Computed values

Calculations on vanadium atoms randomly occupying tungsten lattice sites in cubic W [Im-3m] (25.0 defects per 100 lattice sites) with PBEsol yield a typical spacing from one vanadium atom to the closest other vanadium atom of 2.65 Å, a typical separation of V from its nearest W neighbour of 2.65 Å and a typical spacing from one tungsten atom to the closest other tungsten atom of 2.67 Å.